formula & case & theory & remark & lattice thermal conductivity at 300 K with defect scattering from force-constant changes only [W/mK] \\
\hline
4H-SiC & P incorporated on the C sublattice (PC), 4H structure, k site of the C sublattice, defect charge +1, 1e20 defects per cm³, phonon-carrier scattering excluded, isotropic average & HSE06 (partly with r²SCAN force constants) + T-matrix and Boltzmann transport & the same calculation in r2SCAN missed its lab check on dopants that give free carriers; the defect's scattering is probably a little low & 368 \\